First-principles data

r²SCAN+rVV10 run on MnSbS2Cl (Pnma) finished: average atomic basin volume of manganese from Bader analysis = 11.4 Å³, average atomic basin volume of antimony from Bader analysis = 21.3 Å³, average atomic basin volume of sulfur from Bader analysis = 24.7 Å³, average atomic basin volume of chlorine from Bader analysis = 26.7 Å³
r²SCAN+U run on MnScIrO6 (P-31c) finished: average atomic basin volume of manganese from Bader analysis = 7.3 Å³, average atomic basin volume of scandium from Bader analysis = 8.0 Å³, average atomic basin volume of iridium from Bader analysis = 11.1 Å³, average atomic basin volume of oxygen from Bader analysis = 11.2 Å³
r²SCAN run on FrPH4 (Cmcm) finished: average atomic basin volume of francium from Bader analysis = 48.5 Å³, average atomic basin volume of phosphorus from Bader analysis = 35.2 Å³, average atomic basin volume of hydrogen from Bader analysis = 12.3 Å³
r²SCAN run on Mg3SnN (Pm-3m) finished: average atomic basin volume of magnesium from Bader analysis = 5.8 Å³, average atomic basin volume of tin from Bader analysis = 44.6 Å³, average atomic basin volume of nitrogen from Bader analysis = 20.7 Å³
r²SCAN run on Sc8CO4N3 (R-3m) finished: average atomic basin volume of scandium from Bader analysis = 9.1 Å³, average atomic basin volume of carbon from Bader analysis = 15.4 Å³, average atomic basin volume of oxygen from Bader analysis = 12.9 Å³, average atomic basin volume of nitrogen from Bader analysis = 13.9 Å³
r²SCAN+rVV10 run on RbLiRuCl6 (P312) finished: average atomic basin volume of rubidium from Bader analysis = 28.5 Å³, average atomic basin volume of lithium from Bader analysis = 3.5 Å³, average atomic basin volume of ruthenium from Bader analysis = 12.5 Å³, average atomic basin volume of chlorine from Bader analysis = 30.6 Å³
r²SCAN run on GaNb2S4 (Imm2) finished: average atomic basin volume of gallium from Bader analysis = 21.6 Å³, average atomic basin volume of niobium from Bader analysis = 13.0 Å³, average atomic basin volume of sulfur from Bader analysis = 23.8 Å³
r²SCAN run on LaScSi4 (Pbam) finished: average atomic basin volume of lanthanum from Bader analysis = 22.6 Å³, average atomic basin volume of scandium from Bader analysis = 11.2 Å³, average atomic basin volume of silicon from Bader analysis = 20.9 Å³